crystal  space group  system  theory  remark  Al 2p core-electron binding energy shift ΔCEBE referenced to defect-free bulk (initial-state model, mean of 2 atoms at a distance of 2.7 Å from the defect centre) [eV]  initial-state chemical shift of the aluminum 2p binding energy for one atom 3.8 Å from the centre of the defect, referenced to the perfect lattice [eV]  Al 2p core-electron binding energy shift ΔCEBE referenced to defect-free bulk (initial-state model, mean of 2 atoms at a distance of 4.0 Å from the defect centre) [eV]  Al 2p core-electron binding energy shift ΔCEBE referenced to defect-free bulk (initial-state model, mean of 2 atoms at a distance of 4.3 Å from the defect centre) [eV]
wurtzite AlN  P63mc  Be on Al's site next to Ge on Al's site, charge 0  DFT (r2SCAN)  such values missed their lab check, which had only other elements  0.01  -0.20  -0.21  -0.22